Calculated properties

clean (110) surface of RuAl, C atom (in C14H17Ru; bonded to H and 2 C, and to 2 Ru of the surface) of reacted Ru(EtCp)2 (split into C14H17Ru (on Al and Ru) and H (on Ru)), surface concentration Γ = 1.00 nm⁻²; RPBE ΔSCF on r2SCAN+rVV10 geometries (remark: not checked against measurements; other products may be lower); core-level C 1s binding-energy shift (relative to C bonded to H, 2 C and Ru in gaseous Ru(EtCp)2, the higher in binding energy of 2 such, after adding the adsorbate-free surface's work function) -0.54 eV
the reaction HCOOH* → COOH* + H* on Ru(10-15) precovered with 1.8 PhEt per nm², 1.69 nm² cell, PhEt: ethylbenzene; rev-vdW-DF2 (remark: this method missed its lab check on clean surfaces' barriers; the saddle is mainly another motion than the bond's breaking); reverse barrier referenced to the products adsorbed separately 0.77 eV
reaction Ti(CH3CH(CH2)CH3)CpCl2* + H* → TiCpCl2* + CH3CH(CH3)CH3* on Al-terminated Al3Ti(110); harmonic transition-state theory on optB88-vdW//rev-vdW-DF2 (remark: the same calculation in rev-vdW-DF2 missed its lab check on barriers; an adsorbate's ring lies on the surface, and has nearly left its metal); log10 of the forward rate constant in s⁻¹ at 200 °C, per site at unit coverages 5.1; log10 of the forward rate constant in s⁻¹ at 300 °C, per site at unit coverages 6.5; log10 of the forward rate constant in s⁻¹ at 400 °C, per site at unit coverages 7.5
GaN(10-10), with one NH2 on each top Ga and one H on each top N, N atom (in CH5GaN; bonded to 2 H and Ga; accepting 2 H bonds from N) of the adsorbed product of the step N-GaMe2* + NH3 → N-GaMe(NH2)* + CH4 (earlier: GaMe3 binds at N-H and loses Me as CH4), coverage 1.01 per nm²; r2SCAN ΔSCF on r2SCAN+rVV10 geometries (remark: its lab check passed, but had no case like this; the product may have lower forms); E_B(N 1s) (adsorbate-free surface E_vac = 0, calibrated to one experimental line) 402.02 eV; ΔBE(N 1s) vs. the substrate peak 0.95 eV; initial-state component of the N 1s binding energy shift with respect to the substrate line -0.54 eV; core-hole screening contribution to the N 1s BE shift relative to the substrate signal 1.49 eV